Calculated properties

| compound | symmetry | system | method | surface energy [J/m2] |
|---|---|---|---|---|
| Mn5Ga2Al | I4/mmm | (114) surface | r2SCAN | 1.36 |
| CoPS (cobalt phosphosulfide) | P2$_1$3 | (100) face, spin-paired calculation | r2SCAN+rVV10 | 1.62 |
| CaCrF$_5$(10-2) | C2/c | - | r2SCAN+U | 0.64 |
| K$_2$ZnSiTe$_4$(201) | I-42m | - | r2SCAN | 0.29 |